DFT results

We ran PBEsol on Mn at the Σ7 (21-30)[0001] symmetric tilt grain boundary in hcp Ru (areal solute density 1.64 atoms/nm²) (remark: the same calculation in r2SCAN missed its lab check) and found that its segregation energy from its most stable site in bulk Ru (negative if bound) (most stable site) is -0.16 eV.